{"formula": "a-InGaZnO4 (cooling rate 3 K/ps)", "case": "O atom (bonded to 2 In and 1 Ga; to 2 In, 1 Ga and 1 Zn without the defect; 3.49 Å from the defect) at interstitial H (charge -1; as a hydroxyl; nearest metals Ga at 2.6 Å, Ga at 2.6 Å, Zn at 3.1 Å, Zn at 3.1 Å and Zn at 3.2 Å)", "xc": "r²SCAN", "remark": "such values missed their lab check; a learned potential made the glass; metals trap two of the electrons, and in HSE06 such forms are almost never as stable as charge +1; includes a lasting rearrangement of the glass", "¹⁷O NMR quadrupolar coupling parameter C_Q [MHz]": 2.46, "EFG asymmetry parameter η": 0.79}
{"formula": "amorphous In-Ga-Zn oxide (In:Ga:Zn = 3:1:2)", "case": "O atom (bonded to 1 In, 1 Ga and 2 Zn; 3.16 Å from the defect) at an O vacancy holding one H (charge -1; as H on metal; the missing O was bonded to 2 In, 1 Ga and 1 Zn; nearest metals Ga at 1.9 Å, Zn at 1.9 Å, In at 2.1 Å, In at 2.3 Å and In at 3.7 Å)", "xc": "LAK on r2SCAN geometries", "remark": "such values missed their lab check; a learned potential made the glass; metals trap two of the electrons, and in HSE06 such forms are almost never as stable as charge +1; the sign means little, as η is near 1", "¹⁷O NMR quadrupolar coupling parameter C_Q [MHz]": 2.96}